DFT results

Crystal, Space group, System, Theory, Thermopower at 600 K for a doping level of 1e+18 cm⁻³ [uV/K], Thermopower at 600 K for a doping level of 1e+19 cm⁻³ [uV/K], Thermopower at 600 K for a doping level of 1e+20 cm⁻³ [uV/K], Thermopower at 600 K for a doping level of 1e+21 cm⁻³ [uV/K]
Cl6 Pt1 Rb2, "Fm-3m, cubic", hole-type charge carriers, r2SCAN + SOC, 774, 576, 377, 174